formula; space group; method; result
Mg2CdZnO4; I-42m; PET-OMAD-S+D3(BJ) (machine-learned potential); "lowest optical phonon frequency at Γ (imaginary shown as negative) 122.6 1/cm; average κL at 300 K 20.40 W m-1 K-1; κ_lat ⊥ c at 300 K 23.00 W m-1 K-1; c-axis lattice thermal conductivity at 300 K 15.19 W m-1 K-1; directionally averaged lattice thermal conductivity at 300 K without isotope scattering 21.39 W m-1 K-1"
CsIn2ClBr2; I4/mmm, No. 139; hybrid DFT (HSE06); calculated bandgap energy 2.81 eV
YZnPtGe2; F222, No. 22; BEEF-vdW; calculated bandgap energy 0.00 eV
In2GaNAs2; P3m1; r²SCAN+SOC; near-Fermi-level density of states (DOS, window half-width ≈ 0.2 eV) 0.078 states/eV per atom
Sn2TiS2Se4; P-3m1; rVV10; lowest optical phonon frequency at Γ (imaginary shown as negative) -119.8 1/cm
MgZn4S5; I-4, No. 82; DFT-PBEsol; bulk modulus K 74 GPa
Mo3S5Te; P3m1, No. 156; rev-vdW-DF2; near-Fermi-level density of states (DOS, window half-width ≈ 0.2 eV) 0.371 states/eV per atom
Al2PSb; C2/m, No. 12; DFT (r2SCAN); cell volume per atom 19.6 A^3/atom